HSE06 hybrid DFT run on Si-I, pair made of tellurium at a substitutional site and platinum at a substitutional site, charge +1, spin 1/2, about Cs symmetry, nucleus: Si with 1 Pt at 2.32 Å and 3 Si at 2.33 to 2.41 Å, 2.32 Å from the atom with the most spin, mean of 2 alike (remark: the isotropic part lacks core polarization) finished: principal ²⁹Si hyperfine value (smallest in size) = -14.1 MHz, principal ²⁹Si hyperfine value (middle in size) = -15.8 MHz, principal ²⁹Si hyperfine value (largest in size) = -32.9 MHz